crystal; space group; case; functional; result
Na5AuBi2; Pmm2; -; r²SCAN+rVV10; "D_calc 5.12 g/cm³; cohesive energy of the solid 2.23 eV/atom"
SrAgP; P6_3/mmc; element: Sr; PBEsol, harmonic; "softest optical mode frequency at q = 0 in GGA-PBEsol (negative if unstable) 79 cm⁻¹; PBEsol wavenumber of the highest mode at q = 0 with no LO-TO correction 253 cm⁻¹; PBEsol frequency of the softest cell-doubling mode (negative values denote imaginary modes) 48 cm⁻¹; GGA-PBEsol frequency of the leading phonon instability (negative, 0 if absent) 0 cm⁻¹; upper edge of the PBEsol phonon spectrum 299 cm⁻¹; average phonon frequency (PBEsol) 144 cm⁻¹"
RhVO4; P21; -; r2SCAN; "D_calc 5.96 g/cm³; cohesive energy of the solid 5.43 eV/atom"
NaCaN; F-43m; -; AFQMC on cohesion (with the RPA's size correction); "AFQMC cohesive energy 2.96 eV/atom; fraction of the cohesive energy due to electron correlation 58 %"